Computed values

Calculations on Sc2GeS (P63/mmc) with MACE-MPA-0 (machine-learned potential) (remark: without LO-TO splitting) yield a highest zone-center phonon of 248 cm-1. Calculations on vanadium diselenide (R3m) (at p = 3 GPa) with HSE06+D3(BJ) (remark: doubtful) yield a calculated band gap of 0.20 eV. Calculations on BiSb3S4Te2 (Cm) with LDA (remark: doubtful: it includes the strain energy of another functional's geometry) yield a formation energy of -0.29 eV/atom. With SOGGA, we obtain for NiCoFe3 (Cmcm) a volume of 10.8 Å³/atom.